Q: What does GGA-PBEsol give for Ta2V2GeSi (P4mm)?
A: The electronic DOS in a window of about ±0.2 eV centered on the Fermi energy is 0.539 states/eV per atom, the direction-averaged Drude plasma frequency is 3.783 eV, the ab-plane unscreened plasma frequency is 3.795 eV, the bare c-axis plasma frequency ωp,c is 3.760 eV, the product of resistivity and electron mean free path, averaged over directions is 14.72 10⁻¹⁶ Ω m² and the in-plane ρ0 × λ (⊥ c) is 14.94 10⁻¹⁶ Ω m².